Calculated properties

Calculations on HCOOH* → CHOH* + O* on Ru(0001) with 1.9 chd per nm² (1.59 nm² cell, chd: 1,3-cyclohexadiene) with r2SCAN+rVV10//rev-vdW-DF2 (remark: the same calculation in rev-vdW-DF2 missed its lab check on clean surfaces' barriers) yield an activation barrier from the adsorbed reactant of 0.60 eV.
With hybrid DFT (HSE06), we obtain for Hf substituting for Al adjacent to Hf substituting for Al in wurtzite aluminum nitride [P63mc, hexagonal] (charge +1, spin 1/2, about Cs symmetry, nucleus: Al with 4 N at 1.86 to 1.90 Å, 3.15 Å from the atom with the most spin, mean of 2 alike) (remark: the isotropic part lacks core polarization) a principal ²⁷Al hyperfine value (smallest in size) of 14.9 MHz, a principal ²⁷Al hyperfine value (middle in size) of 15.1 MHz and a principal ²⁷Al hyperfine value (largest in size) of 17.6 MHz.
With LAK on r2SCAN geometries, we obtain for an In atom (bonded to 5 O; 3.25 Å from the defect) at an O vacancy holding one H (charge +1; as H on metal; the missing O was bonded to 2 In and 1 Zn; nearest metals Zn at 1.8 Å, In at 2.0 Å, In at 2.3 Å, In at 3.2 Å and Zn at 3.5 Å) in amorphous In-Zn oxide (In:Zn = 1:2) (remark: such values missed their lab check, which had only other elements; a learned potential made the glass) a quadrupole coupling C_Q of ¹¹⁵In of 141 MHz.
Calculations on gaseous MoEt (name: ethylmolybdenum) with binary-encounter-Bethe (BEB) theory on G0W0 levels//ωB97X-D3(BJ) (remark: not checked against measurements) yield a total electron-impact ionization cross section at 50 eV of 13.8 Å², a total electron-impact ionization cross section at 70 eV of 14.0 Å², a total electron-impact ionization cross section at 100 eV of 13.3 Å², a total electron-impact ionization cross section at 200 eV of 10.2 Å², a total electron-impact ionization cross section at 500 eV of 5.87 Å² and a total electron-impact ionization cross section at 1000 eV of 3.53 Å².
With PBEsol ΔSCF on r2SCAN+rVV10 geometries, we obtain for a C atom (bonded to H and 2 C, and to Ga of the surface) of intact adsorbed acetylacetone (enol) on bare GaN(10-10) (coverage 1.01 per nm²) (remark: not checked against measurements; at best metastable, as a reacted form is lower) a core-level C 1s binding-energy shift (relative to C bonded to H and 2 C in gaseous Hacac) of -0.87 eV.
Calculations on the second transition state of water attack on the SiCN model cluster SiF3-N(CH3)2 in aqueous solution (Si–N cleavage pathway) (3 further explicit waters, in pure water, associative path; at this point: H transfer) with ωB97M-V/SMD//B3LYP-D4 (remark: a structure keeps a stray imaginary mode) yield a Si-N Wiberg bond order (bond to the leaving group) of 0.69, an intrinsic atomic orbital charge on the central Si of 1.96 e and an intrinsic atomic orbital charge on the leaving N of -0.70 e.
With B3LYP-D4/C-PCM, we obtain for the first transition state in the aqueous cleavage of the Si-O bond of Si(OH)3-OAl(OH)2(H2O) (a cluster model of a silicate of Al) by HF2⁻ (3 further explicit waters, etchant at 1 mol/L, associative path; at this point: Si-F forms) a Si-O distance (bond to the leaving group) of 1.614 Å, a magnitude of the imaginary frequency of 107 cm-1, a Si-F distance (forming bond) of 2.022 Å and an angle between the forming bond and the bond to the leaving group of 88 degrees.
Calculations on an O atom (bonded to 2 In and 2 Ga; 3.78 Å from the defect) at an O vacancy holding two H (charge 0; as two H on metals; the missing O was bonded to 4 In; nearest metals In at 2.2 Å, In at 2.2 Å, In at 2.3 Å, In at 2.4 Å and Ga at 3.7 Å) in In-Ga-O in the amorphous phase (In:Ga at. ratio 2:1) with DFT (r2SCAN) (remark: such values missed their lab check; a learned potential made the glass) yield a quadrupole coupling C_Q of ¹⁷O of 3.52 MHz and a field-gradient asymmetry η of 0.56.
Calculations on one nitrogen atom introduced into the amorphous Mo2C structure (in one cell, at the most stable site, with nearby atoms Mo 2.11, Mo 2.12, Mo 2.16, Mo 2.20, Mo 2.26, Mo 2.35 Å away, without zero-point energy) with PBEsol on rescaled r2SCAN geometries (remark: not checked against measurements; a most stable site has a host atom moved to another place, and a lower one may have been missed; a learned potential made the glass) yield a solution energy at the most stable site (per atom, from N2 gas) of -1.36 eV.
Calculations on Ta substituting for Zr adjacent to La substituting for Zr in monoclinic zirconium dioxide (charge -1, spin 1/2, about C1 symmetry, nucleus: O with 1 Zr at 2.02 Å, 1 Ta at 2.03 Å and 1 La at 2.41 Å, 2.03 Å from the atom with the most spin) with hybrid DFT (HSE06) yield an isotropic ¹⁷O hyperfine coupling a of 5.27 MHz, an axial ¹⁷O hyperfine coupling b (A∥ = a + 2b) of -2.66 MHz, a quadrupole coupling eQVzz/h of ¹⁷O of -2.02 MHz, a field-gradient asymmetry η of 0.75, a net spin on the atom (in its Voronoi cell) of 0.033 electrons and a net s spin on the atom (in its PAW sphere) of -0.001 electrons.
Calculations on SiH3N(CH3)2(ad) → N(CH3)2(ad) + SiH3(ad) on RhSi(011) (MnP prototype, axis lengths b < a < c, Si-terminated) with Si precoverage 12.6 nm⁻² (1.58 nm² cell) with harmonic transition-state theory on r2SCAN+rVV10//rev-vdW-DF2 (remark: the same calculation in rev-vdW-DF2 missed its lab check on clean surfaces' barriers; the surface itself rearranges; the search may have missed a lower arrangement of the layer; DFT didn't follow the whole path) yield a log10 of the forward rate constant in s⁻¹ (200 °C) of 7.5, a log10 of the forward rate constant in s⁻¹ (300 °C) of 8.4, a log10 of the forward rate constant in s⁻¹ (400 °C) of 9.0, a log10 of the backward rate constant in s⁻¹ (300 °C, per site at unit coverages) of 1.9 and a log10 of the reaction probability per collision from the gas (300 °C) of -1.6.
With transition-state theory on RPBE with PBEsol's prefactor, we obtain for a single Mo adatom on 1 ML pseudomorphic Ru/Pt(111) (remark: not checked against measurements; the added element's arrangement is assumed; the prefactor is assumed, and may be tenfold off) a rate per path of exchange with a surface atom (25 °C) of 150 s⁻¹, a rate per path of exchange with a surface atom (100 °C) of 17000 s⁻¹, a rate per path of exchange with a surface atom (250 °C) of 3.8e+06 s⁻¹ and a rate per path of exchange with a surface atom (400 °C) of 7.5e+07 s⁻¹.